{"formula": "NiRhAs", "sg": "#129", "xc": "the relaxation of a second structure type (r²SCAN)", "ΔE_g^DFT (initial phase → half-Heusler) [eV]": 0.00, "volume difference of the half-Heusler phase relative to the original structure [%]": 2.0}
{"formula": "Zn4MnTe4Se", "sg": "I-4", "xc": "r²SCAN+rVV10", "volume [Å³/atom]": 27.4}
{"formula": "Co2CuGe2", "sg": "#51", "xc": "DFT-r2SCAN", "bulk modulus B [GPa]": 175}
{"formula": "Mn3P", "sg": "#82", "xc": "DFT-r2SCAN", "E_form [eV/atom]": -0.39}
{"formula": "NH4CaCl3(011) slab", "sg": "#26", "xc": "DFT-r2SCAN", "surface energy [J m⁻²]": 0.27}
{"formula": "Tl2Sr2O5", "sg": "#46", "xc": "DFT-HSE06", "computed E_gap [eV]": 0.36}
{"formula": "Ba3Ta5O15", "sg": "P4/mbm", "xc": "PBEsol+DMFT at 600 K, paramagnetic", "correlation-induced mass enhancement calculated with DMFT": 1.08, "γ per formula unit (DMFT) [mJ/(mol K²)]": 7.6, "DMFT instantaneous local magnetic moment [Bohr magnetons]": 1.323, "DMFT persistent local moment [Bohr magnetons]": 0.08, "band gap of the paramagnetic state from DMFT [eV]": 0.0}
{"formula": "BaScO3", "sg": "#221", "xc": "DFT-r2SCAN", "highest magnetic moment on any atom [Bohr magnetons]": 0.34, "J_s [T]": 0.16, "absolute spin polarisation at the Fermi level [%]": 100, "ferromagnetic stabilization energy relative to the lowest competing magnetic order [meV per magnetic atom]": 24}
{"formula": "NiIrSi", "sg": "F-43m", "xc": "DFT-r2SCAN", "volume [Å³/atom]": 13.4}
{"formula": "rock-salt TiC", "sg": "Fm-3m", "xc": "DFT-r2SCAN", "density [g/cm^3]": 4.91, "E_coh per atom [eV/atom]": 7.13, "DOS at E_F [per eV per atom]": 0.124, "observed": "density = 4.9 g/cm³ (cubic), cohesive energy = 7.07 eV per atom (NaCl-type)"}
{"formula": "CuV6O15", "sg": "#8", "xc": "r²SCAN+U", "density [g/cm^3]": 3.83, "E_compound − E_competing phases [meV/atom]": 22, "DOS at E_F [per eV per atom]": 0.10}
{"formula": "BaAl2Te4", "sg": "P4/nbm", "xc": "r²SCAN+rVV10", "modulus of rigidity [GPa]": 16, "elastic modulus [GPa]": 40}
{"formula": "Sb8Se3", "sg": "#166", "xc": "rev-vdW-DF2", "volume [Å³/atom]": 29.4}
{"formula": "MnCo5", "sg": "P-62m", "case": "(11-21) surface", "xc": "DFT-r2SCAN", "surface energy [J m⁻²]": 2.05}
{"formula": "Sr3La(CN2)2F5", "sg": "#8", "xc": "DFT-HSE06", "computed minimum direct band gap [eV]": 5.63, "density [g/cm^3]": 4.41, "E_compound − E_competing phases [meV/atom]": 17}
{"formula": "defect chalcopyrite HgIn2Se4(101) slab", "xc": "r²SCAN+rVV10", "surface energy [J m⁻²]": 0.51}